MgS (P3m1, No. 156) / HSEsol / theoretical widest gap near the Fermi level 4.383 eV / theoretical gap between filled and empty levels 4.383 eV